Computed values

- the reaction Ru(dmpd)2* → Ru(dmpd)* + dmpd* on Ru(0001) precovered with 7.5 O per nm², 1.59 nm² cell, dmpd: 2,4-dimethylpentadienyl: rev-vdW-DF2 (remark: this method missed its lab check on clean surfaces' barriers; the barrier may be far too high, as the path may not begin at the reactant's lowest pose; any barrier to entering the layer is left out; DFT didn't follow the whole path; the saddle is mainly another motion than the bond's breaking) apparent activation barrier, referenced to the gas-phase reactant -0.29 eV